* BaZnGe (P6_3/mmc, #194), +2.4% (0001) biaxial strain, out-of-plane dimension fixed: MACE-MPA-0 (machine-learned potential) energy relative to the unstrained cell 11.19 meV/atom, mean in-plane stress, positive in tension 2.462 GPa
* In4NP3 (R3m), +3% biaxial strain in the (0001) plane, other dimensions held: HSEsol energy relative to the unstrained cell 22.49 meV/atom, mean in-plane stress, positive in tension 5.016 GPa
* MgZn2O3 (I-4m2, #119), +2% (001) biaxial strain, out-of-plane dimension fixed: PET-OMat-S (machine-learned potential) energy relative to the unstrained cell 7.828 meV/atom, mean in-plane stress, positive in tension 4.876 GPa
* ordered AlP0.5As0.25Sb0.25 (R3m, #160), +3% (0001) biaxial strain: PET-OMAD-S (machine-learned potential) energy relative to the unstrained cell 17.19 meV/atom, mean in-plane stress, positive in tension 3.822 GPa
* Ge2N2O (Cmc2_1, #36), uniaxial strain ε = +2% along [010]: MACE-MPA-0 (machine-learned potential) energy relative to the unstrained cell 1.877 meV/atom, uniaxial stress, positive in tension 2.095 GPa
* MgAl2SnO6 (R3, #146), +1.5% (0001) biaxial strain: r²SCAN energy relative to the unstrained cell 6.488 meV/atom, mean in-plane stress, positive in tension 6.998 GPa
* ordered Hg0.5Zn0.5S0.5Se0.5 (R3m, #160), -0.5% (0001) biaxial strain: Stillinger-Weber (force field) energy relative to the unstrained cell 0.437 meV/atom, mean in-plane stress, positive in tension -0.583 GPa
* TiRh3 (Pm-3m), +3% uniaxial strain along [001], other dimensions held: PET-OMAD-S (machine-learned potential) energy relative to the unstrained cell 13.15 meV/atom, uniaxial stress, positive in tension 9.888 GPa